Calculated properties

Formula; Space group; Method; Mean bond length between the K site and its 3 nearest neighbours [angstrom]
KZrPO5; C2/c; DFT (r2SCAN); 2.580